Computed values

Compound  Case  Functional  Remark  Result
hydroxylated (-111) face of monoclinic-phase HfO2 bearing 2.3 terminal and 2.3 bridging OH groups per square nanometer  C atom (in C4H12NSi; bonded to 2 H, N and C; one of 2 alike) of the adsorbed product of the step O-H* + SiH2(NEt2)2 → O-SiH2(NEt2)* + HNEt2, adsorbed at an areal density of 0.76/nm²  HSE06 ΔSCF on r²SCAN+rVV10 geometries  not checked against measurements; the product may have lower forms  core-level C 1s binding-energy shift relative to C bonded to 2 H, N and C in gaseous SiH2(NEt2)2 -0.72 eV
a-SiO2 with OH coverage of 4.1 nm⁻²  C atom (in C4H12NSi; bonded to 3 H and N; one of 2 alike) of the adsorbed product of the step O-H* + SiMe2(NMe2)2 → O-SiMe2(NMe2)* + HNMe2, adsorbed at an areal density of 0.69/nm²  PBEsol ΔSCF on r²SCAN+rVV10 geometries  not checked against measurements; one small patch, and a learned potential made the glass; the surface is metastable, as it has a lower form; the product may have lower forms  C 1s binding energy shift relative to C bonded to 3 H and one N in gas-phase SiMe2(NMe2)2 0.16 eV